Computed values

According to WC, Mg6Ga3SiGe2 [C2] has a density of states within about 0.4 eV of the Fermi level of 0.230 states/eV per atom.
According to HSEsol+SOC, Sc₃Zn₂Ga [#164] (-0.8% equibiaxial strain in (0001)) has a volume of 17.9 Å³/atom.
At the r²SCAN+D3(BJ) level, Cs3RbAu2AsP [Pm] shows a mean electron mass of 0.42 m_e.
According to r²SCAN+D3(BJ), KNaYScTe₄ [#10] has a lowest optical phonon at the zone centre (negative if imaginary) of 54.98 cm⁻¹.